* YZrSi2 (#38): r2SCAN maximum ρλ over the transport axes 39.0 ×10⁻¹⁶ Ω m²